DFT results

crystal	symmetry	method	theoretical VBM–CBM gap [eV]
GaSb3P3As	Pm	PBEsol+D3	0.0